Computed values

orthorhombic Ba3LaPb2 [#71] by RPBE (remark: doubtful: it includes the strain energy of another functional's geometry) → enthalpy of formation -0.38 eV per atom
orthorhombic RbSrCoO3 [#64] by PBE+U → enthalpy of formation -2.04 eV per atom
In2TeSe, free-standing 2D crystal by PET-OMAD-S+D3(BJ) (machine-learned potential) → enthalpy of formation -0.20 eV per atom
rhombohedral BaSc2NbO6 [#155] by SevenNet-l3i5 (machine-learned potential) → enthalpy of formation -2.85 eV per atom